Computed values

crystal  space group  theory  result
Rb3KAu2Bi2  #6  r2SCAN+rVV10  rubidium 4p occupation number per atom 6.0; mean energy of the filled rubidium 4p states measured from the valence band edge -12.17 eV; potassium 3p occupation number per atom 6.0; mean energy of the filled potassium 3p states measured from the valence band edge -14.93 eV; gold 5d occupation number per atom 9.8; mean energy of the filled gold 5d states measured from the valence band edge -3.58 eV
AgZnAl2  #12  DFT (r2SCAN)  enthalpy of formation 0.01 eV/atom
Ho4Si2O7S3  #141  r2SCAN shifted to the HSE06 gap  static refractive index n(0) 2.16; high-frequency dielectric constant ε_∞ 4.67; refractive index n (λ = 589 nm) 2.23; optical anisotropy Δn in the long-wavelength limit 0.005; birefringence at 589 nm 0.008; Abbe number V_d 23
MgAgAuGa  F-43m  DFT (r2SCAN)  enthalpy of formation -0.27 eV/atom